DFT results

With PBEsol, we obtain for the (0001) surface of 4H-Au in P63/mmc (7.2 Å film) a mean distance to the nearest neighbour of 2.868 Å, a distance between the film's outermost nuclei of 4.816 Å and a shortest distance between two atoms of 2.868 Å.

Calculations on the (110) surface plane of GaP (9.7 Å film) with PBE yield a mean distance to the nearest neighbour of 2.363 Å, a distance between the film's outermost nuclei of 8.189 Å and a shortest distance between two atoms of 2.342 Å.

With PBEsol, we obtain for the (100) surface plane of Bi<sub>2</sub>O<sub>2</sub>S in I4/mmm, No. 139 (5.7 Å film) a mean distance to the nearest neighbour of 2.363 Å, a distance between the film's outermost nuclei of 4.168 Å and a shortest distance between two atoms of 2.109 Å.

With PBE, we obtain for the (11-20) surface of Pb4S3Se in R-3m (6.4 Å film) a mean distance to the nearest neighbour of 2.769 Å, a distance between the film's outermost nuclei of 4.255 Å and a shortest distance between two atoms of 2.678 Å.

With PBEsol, we obtain for the (100) surface plane of Sr<sub>2</sub>RuNbO<sub>6</sub> in I4/m, No. 87 (8.4 Å film) a mean distance to the nearest neighbour of 2.042 Å, a distance between the film's outermost nuclei of 7.781 Å and a shortest distance between two atoms of 1.848 Å.

With r2SCAN+D3(BJ), we obtain for a sheet of TiSnSSe<sub>3</sub> in Pm, No. 6 (2 layers) a mean distance to the nearest neighbour of 2.533 Å, a height between the outermost atoms of 9.230 Å and a mean spacing of the layers of 6.124 Å.

Calculations on a sheet of BiSbSe<sub>3</sub> in R3m, No. 160 (2 layers) with PBE+D3(BJ) yield a mean distance to the nearest neighbour of 2.860 Å, a height between the outermost atoms of 16.42 Å and a mean spacing of the layers of 9.468 Å.

Calculations on the (001) surface plane of cubic ZrOS (8.5 Å film) with PBEsol yield a mean distance to the nearest neighbour of 2.155 Å, a distance between the film's outermost nuclei of 6.973 Å and a shortest distance between two atoms of 1.898 Å.

With PBE, we obtain for the (11-20) surface plane of alpha-LiAlO<sub>2</sub> (4.2 Å film) a mean distance to the nearest neighbour of 1.866 Å, a distance between the film's outermost nuclei of 2.831 Å and a shortest distance between two atoms of 1.758 Å.

With PBEsol, we obtain for the (010) surface of GaAlP2 in Pmc21 (6.7 Å film) a mean distance to the nearest neighbour of 2.308 Å, a distance between the film's outermost nuclei of 4.903 Å and a shortest distance between two atoms of 2.274 Å.

With LDA, we obtain for the (11-20) surface plane of 9R-ZnS (3.7 Å film) a mean distance to the nearest neighbour of 2.214 Å, a distance between the film's outermost nuclei of 2.226 Å and a shortest distance between two atoms of 2.213 Å.

Calculations on the (010) surface plane of Pb<sub>6</sub>SSe<sub>2</sub>Te<sub>3</sub> in C2/m, No. 12 (13.2 Å film) with PBEsol yield a mean distance to the nearest neighbour of 2.902 Å, a distance between the film's outermost nuclei of 11.34 Å and a shortest distance between two atoms of 2.751 Å.